- triclinic Ni2Mn3V(PO4)6 (P1, No. 1): r2SCAN+U width of the fully spin-polarized energy window below the VBM 0.03 eV, spin splitting between the conduction band edges 0.47 eV
- monoclinic Ca2Pd2Bi3 (C2/m, No. 12): r2SCAN+rVV10 real part of the dielectric function at 633 nm -4.1, Im(ε) at 633 nm 18
- orthorhombic La2MgIr2 (Immm, No. 71): r²SCAN zz component of the La electric-field-gradient tensor in its principal axis system 6.75 ×10²¹ V/m², (V_xx − V_yy)/V_zz at the La site 0.65, magnitude of the La quadrupole coupling constant 33.6 MHz, highest zero-field quadrupole resonance frequency of the La nuclei 6.89 MHz, zz component of the Mg electric-field-gradient tensor in its principal axis system 3.55 ×10²¹ V/m², (V_xx − V_yy)/V_zz at the Mg site 0.49
- triclinic C8H6O6Pb (P-1, No. 2): r2SCAN+rVV10 zz component of the Pb electric-field-gradient tensor in its principal axis system 18.1 ×10²¹ V/m², (V_xx − V_yy)/V_zz at the Pb site 0.68
- cubic Rb4CaU3O12 (Im-3m, No. 229): r²SCAN formation energy relative to the convex hull 0.0 meV per atom, atomisation energy per atom 5.83 eV per atom, density ρ 6.55 g/cc, formation energy E_f calculated with spin–orbit coupling (SOC) -3.082 eV per atom
- La3In2Al2 (C2/m): r²SCAN V/N 30 Å³/atom
- CuC2S2O6F6 (P-1): HSE06 max abs(m) in Cu atomic spheres 0.81 Bohr magnetons
- Li3CrU2S6 (P-1): r²SCAN saturation magnetic polarisation J_s 0.44 T
- tetragonal Hf2VZn (P4/mmm, No. 123): r²SCAN magnitude of the V quadrupole coupling constant 3.37 MHz, highest zero-field quadrupole resonance frequency of the V nuclei 0.722 MHz, zz component of the Zn electric-field-gradient tensor in its principal axis system -0.06 ×10²¹ V/m², (V_xx − V_yy)/V_zz at the Zn site 0.00, magnitude of the Zn quadrupole coupling constant 0.173 MHz, highest zero-field quadrupole resonance frequency of the Zn nuclei 0.052 MHz
- monoclinic Li2CaOsO6 (P2_1/c, No. 14): r²SCAN E_f -1.8 eV per atom
- trigonal TlBiMgBr6 (P-31c, No. 163): r2SCAN+rVV10 V/N 34 Å³/atom
- monoclinic Sc2Pt3Cu4 (C2/m, No. 12): r²SCAN scandium 3d occupation number per atom 1.9, barycentre of the filled part of the Sc 3d band referenced to the Fermi energy -2.94 eV, platinum 5d occupation number per atom 9.1, barycentre of the filled part of the Pt 5d band referenced to the Fermi energy -3.49 eV, copper 3d occupation number per atom 9.7, barycentre of the filled part of the Cu 3d band referenced to the Fermi energy -2.83 eV
- tetragonal Ba2Pt4Ga3Si (P-4m2, No. 115): r²SCAN σ_abs/V for a small spherical nanoparticle in water at λ = 400–700 nm 26 μm²/μm³, σ_abs/V for a small spherical nanoparticle in water at λ = 700–1350 nm 5.1 μm²/μm³
- tetragonal Sr2NiRh4As3 (P-4m2, No. 115): r2SCAN + spin-orbit coupling orbital moment per Ni atom (M ∥ c) 0.054 Bohr magnetons, orbital moment of Ni for a-axis magnetisation 0.076 Bohr magnetons
- monoclinic Ag3TiBr2F6 (C2/m, No. 12): r²SCAN average volume of silver atoms by Bader partitioning 18.8 Å^3, average volume of titanium atoms by Bader partitioning 6.5 Å^3, average volume of bromine atoms by Bader partitioning 28.7 Å^3, average volume of fluorine atoms by Bader partitioning 14.4 Å^3
- cubic bismuth pyrotitanate (Bi2Ti2O7) (Fd-3m, No. 227): GW (G₀W₀@r2SCAN) calculated smallest valence-to-conduction band separation at the same k-point 4.08 eV, spectral weight of the quasiparticle peak at the VBM 0.75, quasiparticle residue at the bottom of the conduction band 0.75, calculated E_g (with SOC) 3.57 eV, calculated direct gap E_g,dir with spin-orbit coupling included 3.57 eV; vs experiment: band gap 3.0 eV